Simulation summary

At the r2SCAN meta-GGA level, RaReN3 in C2/c shows a formation energy from the elements of -0.61 eV per atom. At the r²SCAN+U+rVV10 level, Cs2CuMnCl6 in P4/nmm shows a formation energy from the elements of -1.69 eV per atom. According to r2SCAN meta-GGA, NiPd2Pt2 in R-3m has a formation energy from the elements of -0.09 eV per atom. According to r2SCAN meta-GGA, Y5ScZn4 in Pmmm has a formation energy from the elements of -0.29 eV per atom. According to r2SCAN meta-GGA, LiCaGdSe3 in C2/m has a formation energy from the elements of -2.01 eV per atom. At the r2SCAN meta-GGA level, Fr3Ag2F6 in I4/mmm shows a formation energy from the elements of -2.15 eV per atom. At the r2SCAN meta-GGA level, Li2Sn(OH)6·2H2O in P21/c shows a formation energy from the elements of -1.36 eV per atom. At the r2SCAN meta-GGA level, CuPd3Te6 in R3 shows a formation energy from the elements of -0.22 eV per atom.